First-principles data

Q: What does r2SCAN+rVV10 give for the reaction AlMe2(OiPr) → AlMe(OiPr)* + Me* (AlMe2(OiPr) = isopropoxodimethylaluminium) at a full inhibitor layer of acetylacetone (enol) (bound by Hacac → C5H7O2* + ½ H2; 2.7 per nm²), less one molecule per cell, on Cu(111) (clean surface) (1.48 nm² cell) (remark: not checked against measurements; the inhibitors move aside, over an unknown barrier)?
A: The ΔE_rxn (separated reactants → adsorbed products) is -1.29 eV.

Q: What does optB88-vdW//rev-vdW-DF2 give for the formation of CHCCHCHC* and adsorbed atomic carbon from CCHCHCCHC* on rhodium (111) precovered with N at an areal density of 4.0 at./nm² (1.01 nm² cell) (remark: not checked against measurements; the layer rearranges into a higher form than its reference, and a lower one may exist)?
A: The reaction energy with each species adsorbed separately is 0.19 eV.

Task: estimate the rev-vdW-DF2//r2SCAN+rVV10 result for the etch step *MoOCl + *Cl → MoOCl2(g) (the Mo is an adatom, and takes Cl from the terrace) on Mo(110) with 5.4 Cl/nm² on the terrace (1.12 nm² cell) (remark: not checked against measurements; the open-shell product is less sure).
Answer: overall reaction energy to the desorbed products 4.73 eV and desorption energy of the gaseous reaction product 4.57 eV

Task: estimate the r2SCAN+rVV10//rev-vdW-DF2 result for the reaction CoH(PF3)3* → CoH(PF3)2* + PF3* on Si-terminated CoSi2(111) (remark: this method puts whole depositions too far uphill).
Answer: reaction energy with each species adsorbed separately -1.37 eV

Task: estimate the rev-vdW-DF2 result for the dissociation of adsorbed CH₂C into adsorbed CHC and H on Si/Ti-terminated C54 TiSi₂(131) (a < b < c setting) (remark: not checked against measurements).
Answer: reaction energy with each species adsorbed separately 0.49 eV

Task: estimate the r2SCAN on r2SCAN+rVV10 geometries result for the reaction Si-O + HCl → Si-Cl + H-O of one molecule with one Si-O bond in phosphosilicate glass with one P to eight Si (modelled as Si32P4O74) (at one 1.62 Å bond picked as typical, with the attacked Si bonded to 4 O, and the leaving O to 2 Si at an angle of 141° to the bond) (remark: the same calculation in r2SCAN+rVV10 missed its lab check on reaction energies; the glass is a bond-switching model; other bonds change too).
Answer: reaction energy relative to the gas-phase molecule and the pristine glass (negative = exothermic) 1.32 eV

Q: What does optB88-vdW//r2SCAN+rVV10 give for the reaction N-H* + MoCl5 → N-MoCl4* + HCl at a full inhibitor layer of acetylacetone (enol) (bound by Hacac + NH2* → C5H7O2* + NH3; 3.4 per nm²), less one molecule per cell, on amorphous Si₃N₄ with 4.3×10¹⁴ cm⁻² NH₂ and 4.3×10¹⁴ cm⁻² NH (1.16 nm² cell) (remark: not checked against measurements; its edge-sharing tetrahedra may be unusually reactive; one patch of a glass that a learned potential made; the slab has a lower form)?
A: The E(separated products) − E(separated reactants) is -0.46 eV.

Task: estimate the rev-vdW-DF2//r2SCAN+rVV10 result for the reaction MoO2Br2 → MoOBr2(H)* + O* (in which its Mo-O bond parts, with what it took from the surface in brackets) on silicon (100) surface, 2×1 dimer reconstruction, with one hydrogen atom on each dimer atom (1.18 nm² cell) (remark: not checked against measurements).
Answer: ΔE_rxn (separated reactants → adsorbed products) -1.20 eV

Task: estimate the RPBE//rev-vdW-DF2 result for the AlH(CH₃)₂* + CuI* → AlH(CH₃)₂I* + Cu* step on the (001) surface of θ-CuAl₂ with Al termination (remark: this method puts whole depositions too far uphill; the surface itself rearranges).
Answer: reaction energy with each species adsorbed separately 0.29 eV

Task: estimate the r2SCAN+rVV10 result for the reaction Ru(chd)(CO)2* + H2 → Ru(chd)(CO)(H2)* + CO (with the co-reactant's H-H bond parted) on amorphous SiO2 with 4.1 OH per nm², carrying the product of Ru(chd)(CO)3 → Ru(chd)(CO)2* + CO (1.45 nm² cell) (remark: not checked against measurements; one patch of a glass that a learned potential made; the precursor's own reaction is doubtful; the slab has a lower form).
Answer: ΔE_rxn (separated reactants → adsorbed products) 1.15 eV, E(separated products) − E(separated reactants) 1.28 eV and reaction energy for desorption of the gaseous product 0.13 eV

Task: estimate the ωB97M-V//r2SCAN+rVV10 result for the reaction Ge2H5* → GeH* + GeH4(g) (elimination from an adsorbed fragment; the group's GeH3 leaves with one of its own H atoms) at the two atoms of one dimer (Ge-Ge2H5 and Ge-H) on otherwise H-terminated Si(001)-(2×1) (2.36 nm² cell) (remark: not checked against measurements).
Answer: reaction energy ΔEr to the isolated products 1.64 eV, energy of reaction to the adsorbed products (desorption not included) 1.34 eV and energy cost of desorbing the gaseous product from the surface 0.30 eV

Task: estimate the r2SCAN+rVV10//rev-vdW-DF2 result for the elementary step SiCH3* + H* → CH4* + Si* on NiSi2(111) with Si termination (remark: not checked against measurements).
Answer: reaction energy with each species adsorbed separately 0.17 eV

Q: What does rev-vdW-DF2 give for scission of surface-bound NH₂NH into surface-bound NH₂ and NH on the N/Ti termination of TiN(100) (remark: not checked against measurements)?
A: The reaction energy with each species adsorbed separately is -0.65 eV.

Q: What does rev-vdW-DF2 give for the reaction Ta(N(CH3)2)N* + H* → TaN* + HN(CH3)2* on N-terminated ε-TaN(10-11) (remark: this method puts whole depositions too far uphill)?
A: The reaction energy with each species adsorbed separately is 1.04 eV.

Q: What does r2SCAN+rVV10 give for the reaction Ru(tmm)(CO)3 → Ru(tmm)(CO)2* + CO* (Ru(tmm)(CO)3 = tricarbonyl(trimethylenemethane)ruthenium) at a full inhibitor layer of C6H6 (bound by C6H6 → C6H6*; 2.5 per nm²) on bare Ru(0001) (1.57 nm² cell) (remark: not checked against measurements; includes a rearrangement of the surface; the inhibitors move aside, over an unknown barrier)?
A: The ΔE_rxn (separated reactants → adsorbed products) is -2.69 eV.

Task: estimate the RPBE//rev-vdW-DF2 result for scission of surface-bound SiI₃CH₂CHCH₂ into surface-bound CH₂CHCH₂ and SiI₃ on the Ni/Si termination of NiSi(111) (remark: not checked against measurements).
Answer: reaction energy with each species adsorbed separately -1.12 eV

Task: estimate the RPBE//rev-vdW-DF2 result for *CCHCH₂CCCHCHC → *CCHCHCCCH₂CC + *H over Ir(211) (remark: not checked against measurements).
Answer: reaction energy with each species adsorbed separately -0.49 eV

Q: What does RPBE//rev-vdW-DF2 give for the surface dissociation step CCCC(ad) → 2 C2(ad) on Al₃Sc(111), Al/Sc termination (remark: not checked against measurements; the surface itself rearranges)?
A: The reaction energy with each species adsorbed separately is -0.21 eV.

Task: estimate the r2SCAN+rVV10 result for the reaction OH* + Hacac → acac* + H2O (Hacac = acetylacetone (enol)) on amorphous HfO₂ with 6.7 OH/nm² (1.19 nm² cell) (remark: not checked against measurements; one patch of a glass that a learned potential made).
Answer: ΔE_rxn (separated reactants → adsorbed products) -1.30 eV, E(separated products) − E(separated reactants) -0.57 eV and reaction energy for desorption of the gaseous product 0.73 eV

Task: estimate the RPBE//rev-vdW-DF2 result for the reaction Co(tmeda)Cl2* + SiI3* → Co(tmeda)Cl* + SiClI3* on Co/Si-terminated CoSi(100) (tmeda: tetramethylethylenediamine) (remark: this method puts whole depositions too far uphill; an adsorbate has partly split).
Answer: reaction energy with each species adsorbed separately 0.40 eV

Task: estimate the PBE0-D3(BJ) on r2SCAN+rVV10 geometries result for the reaction Si-CH3 + NH3 → Si-NH2 + CH4 of one molecule with one Si-CH3 bond in organosilicate glass (SiCOH) with one methyl group to three Si (modelled as Si30C10O55H30) (at one 1.84 Å bond picked for a low transition state, with the attacked Si bonded to 3 O and 1 C, and the leaving C to 3 H and 1 Si at angles of 107°, 113° and 114° to the bond) (remark: the same calculation in r2SCAN+rVV10 missed its lab check on reaction energies; the glass is a bond-switching model).
Answer: E(reacted glass) + E(gas-phase by-product) − E(pristine glass) − E(gas-phase reactant) -0.70 eV

Task: estimate the optB88-vdW//rev-vdW-DF2 result for the SiF₂CH₃_ads → SiFCH₃_ads + F_ads step on the Ru/Si-terminated surface of CsCl-type RuSi(110) (remark: not checked against measurements).
Answer: reaction energy with each species adsorbed separately 0.51 eV

Task: estimate the RPBE//rev-vdW-DF2 result for I transfer from adsorbed cyclo[CH(SiI)CHCHCHCH] to the Si-terminated tetragonal MoSi₂(112) surface to form adsorbed cyclo[CH(Si)CHCHCHCH] (remark: not checked against measurements).
Answer: reaction energy with each species adsorbed separately -0.25 eV

Task: estimate the RPBE//rev-vdW-DF2 result for Al(CH₃)ClI* → AlClI* + CH₃* on Al-terminated Al₃Ti(110) (remark: this method puts whole depositions too far uphill).
Answer: reaction energy with each species adsorbed separately 0.21 eV

Q: What does RPBE//rev-vdW-DF2 give for *CHCHCC → *CCHCC + *H on the Al/Co-terminated CoAl(110) facet (remark: not checked against measurements)?
A: The reaction energy with each species adsorbed separately is -0.07 eV.

Task: estimate the r2SCAN+rVV10//rev-vdW-DF2 result for the surface reaction CH₂CO* + O* ⟶ CHCO* + OH* on the W(110) slab (remark: not checked against measurements).
Answer: reaction energy with each species adsorbed separately 0.53 eV

Task: estimate the PBE0-D3(BJ) on r2SCAN+rVV10 geometries result for the reaction Si-O + HF → Si-F + H-O of one molecule with one Si-O bond in FSG (SiOF) with 7 at.% F (modeled as Si₃₆F₈O₆₈) (at one 1.62 Å bond picked for a low transition state, with the attacked Si bonded to 1 F and 3 O, and the leaving O to 2 Si at an angle of 122° to the bond) (remark: the same calculation in r2SCAN+rVV10 missed its lab check on reaction energies; the glass is a bond-switching model; the attacked bond doesn't fully break).
Answer: reaction energy relative to the gas-phase molecule and the pristine glass (negative = exothermic) -0.04 eV

Task: estimate the optB88-vdW//rev-vdW-DF2 result for the reaction SiCl3* → SiCl2* + Cl* on Co(0001) (remark: not checked against measurements).
Answer: reaction energy with each species adsorbed separately -0.55 eV

Task: estimate the RPBE//rev-vdW-DF2 result for CCC* → C2* + C* on Al/Ni-terminated NiAl(110) (remark: not checked against measurements).
Answer: reaction energy with each species adsorbed separately -0.28 eV

Q: What does PBE0-D3(BJ) on r2SCAN+rVV10 geometries give for the reaction Si-C + NH3 → Si-NH2 + H-C of one molecule with one Si-C bond in Si₄₀O₄₀N₁₈C₁₀H₁₄ model of amorphous SiOCN with 11 at.% hydrogen (mean over 3 typical bonds) (remark: the same calculation in r2SCAN+rVV10 missed its lab check on reaction energies; the glass is a bond-switching model)?
A: The reaction energy relative to the gas-phase molecule and the pristine glass (negative = exothermic) is 0.60 eV.

Q: What does rev-vdW-DF2 give for SiH₃CH₂CHCH₂(ads) → SiH₂CH₂CHCH₂(ads) + H(ads) on Si-terminated PtSi(011) (axes b < a < c) (remark: not checked against measurements)?
A: The reaction energy with each species adsorbed separately is -0.97 eV.

Q: What does rev-vdW-DF2 give for the reaction MoO2(NH2)* → MoO2* + NH2* on Mo/N-terminated β-Mo2N(001) (remark: this method puts whole depositions too far uphill)?
A: The reaction energy with each species adsorbed separately is -0.03 eV.